## 4H-carborundum, point defect S(Si), 4H, q = +2, Si site (4 × C at 1.88–1.89 Å)
r²SCAN results
avg. Bader charge (4 C sites, 1.8 Å from defect center): -1.87 e
avg. Bader charge (11 Si sites, 3.1 Å from defect center): 2.73 e